First-principles data

According to r2SCAN on HSE06 geometries, the vacancy–Si complex (Vac_O–Si_Hf) in HfSiO₄ (hafnium silicate) (space group I4₁/amd, no. 141) (charge -1, spin 1/2, about C1 symmetry, nucleus: O with 2 Si at 1.65 to 1.75 Å and 1 Hf at 2.35 Å, 1.75 Å from the atom with the most spin) (remark: in a test radical the isotropic part was over 25% off the all-electron value) has a ¹⁷O isotropic hyperfine coupling constant of -77.0 MHz and an A_dip(¹⁷O) (A∥ = A_iso + 2A_dip) of -7.78 MHz. According to DFT-HSE06, W on Hf's site next to a vacancy of O in HfZrO4 (space group Pc) (polar orthorhombic phase, Hf and Zr in alternate (001) planes, charge 0, spin 1, on the O site with 2 Hf and 2 Zr at a mean 2.19 Å, about C1 symmetry, nucleus: O with 1 Hf at 2.14 Å, 2 Zr at 2.15 to 2.21 Å and 1 W at 2.17 Å, 2.17 Å from the atom with the most spin) has a ¹⁷O isotropic hyperfine coupling constant of 3.39 MHz, an A_dip(¹⁷O) (A∥ = A_iso + 2A_dip) of 1.90 MHz, a ¹⁷O quadrupolar coupling constant C_Q of -2.98 MHz, an EFG asymmetry (V_xx − V_yy)/V_zz of 0.20, an integrated spin magnetization in the atom's Voronoi volume of 0.055 electrons and a net s-electron spin within the atom's projector augmented-wave sphere of -0.001 electrons. At the PBEsol on HSE06 geometries level, a Te-on-O substitution (Te_O) in monoclinic hafnium oxide (charge +1, spin 1/2, on the O site with 3 Hf at a mean 2.08 Å, about C1 symmetry, nucleus: O with 3 Hf at 2.09 to 2.34 Å, 2.43 Å from the atom with the most spin) (remark: this charge is never the stable one) shows a ¹⁷O isotropic hyperfine coupling constant of -39.6 MHz, an A_dip(¹⁷O) (A∥ = A_iso + 2A_dip) of -20.8 MHz, a ¹⁷O quadrupolar coupling constant C_Q of 1.68 MHz and an integrated spin magnetization in the atom's Voronoi volume of 0.135 electrons. At the r2SCAN on HSE06 geometries level, the Zn–Hf complex (Zn_Al–Hf_Al) in sapphire (alumina) (charge +1, spin 1/2, about C1 symmetry, nucleus: O with 3 Al at 1.84 to 1.94 Å and 1 Zn at 1.91 Å, 3.08 Å from the atom with the most spin) (remark: HSE06, which gave the structure, may spread the hole too far; in a test radical the isotropic part was over 25% off the all-electron value) shows a ¹⁷O isotropic hyperfine coupling constant of -5.79 MHz and an A_dip(¹⁷O) (A∥ = A_iso + 2A_dip) of -9.62 MHz. According to DFT-HSE06, the H–Ta complex (Hᵢ–Ta_Zr) in monoclinic zirconia (charge +1, spin 1/2, about C1 symmetry, nucleus: O with 1 Ta at 2.15 Å and 3 Zr at 2.18 to 2.28 Å, 2.15 Å from the atom with the most spin) (remark: this charge is never the stable one) has a ¹⁷O isotropic hyperfine coupling constant of -1.02 MHz, an A_dip(¹⁷O) (A∥ = A_iso + 2A_dip) of -3.19 MHz, a ¹⁷O quadrupolar coupling constant C_Q of 1.03 MHz, an EFG asymmetry (V_xx − V_yy)/V_zz of 0.54, an integrated spin magnetization in the atom's Voronoi volume of 0.028 electrons and a p contribution to the site's PAW-sphere spin magnetisation of 0.005 electrons. At the DFT-HSE06 level, Ca on Y's site next to Ge on Y's site in cubic Y2O3 (space group Ia-3) (charge +1, spin 1/2, on the Y site with 6 O at a mean 2.28 Å and the Y site with 6 O at a mean 2.28 Å, about C1 symmetry, nucleus: O with 1 Ge at 1.81 Å and 3 Y at 2.46 to 2.68 Å, 2.76 Å from the atom with the most spin) shows a ¹⁷O isotropic hyperfine coupling constant of -7.18 MHz, an A_dip(¹⁷O) (A∥ = A_iso + 2A_dip) of -9.24 MHz, a ¹⁷O quadrupolar coupling constant C_Q of -6.40 MHz, an EFG asymmetry (V_xx − V_yy)/V_zz of 0.15, an integrated spin magnetization in the atom's Voronoi volume of 0.050 electrons and a net s-electron spin within the atom's projector augmented-wave sphere of 0.001 electrons. At the DD-PBE0 on HSE06 geometries level, Fe on Ga's site next to Li on Ga's site in β-Ga2O3 (space group C2/m) (charge -1, spin 2, on the Ga site with 4 O at a mean 1.84 Å and the Ga site with 6 O at a mean 2.00 Å, about C1 symmetry, nucleus: O with 2 Ga at 1.86 to 1.94 Å and 1 Fe at 1.95 Å, 1.95 Å from the atom with the most spin) shows a ¹⁷O isotropic hyperfine coupling constant of -16.8 MHz, an A_dip(¹⁷O) (A∥ = A_iso + 2A_dip) of -2.99 MHz, a ¹⁷O quadrupolar coupling constant C_Q of 4.64 MHz and an integrated spin magnetization in the atom's Voronoi volume of 0.135 electrons. At the DFT-HSE06 level, a Pt-on-Ti substitution (Pt_Ti) in rutile titanium dioxide (space group P4₂/mnm, no. 136) (charge +1, spin 1/2, about C1 symmetry, nucleus: O with 1 Pt at 1.90 Å and 2 Ti at 2.12 to 2.15 Å, with the most spin) shows a ¹⁷O isotropic hyperfine coupling constant of -42.8 MHz, an A_dip(¹⁷O) (A∥ = A_iso + 2A_dip) of -84.2 MHz, a ¹⁷O quadrupolar coupling constant C_Q of 7.30 MHz, an EFG asymmetry (V_xx − V_yy)/V_zz of 0.30, an integrated spin magnetization in the atom's Voronoi volume of 0.531 electrons and a net s-electron spin within the atom's projector augmented-wave sphere of 0.009 electrons.